DFT results

| formula | symmetry | system | method | remark | E_ads(H2O) [eV] |
|---|---|---|---|---|---|
| NiGd2BaO5 | Immm | (010)-oriented surface | r²SCAN+U | with the H2O split | -1.67 |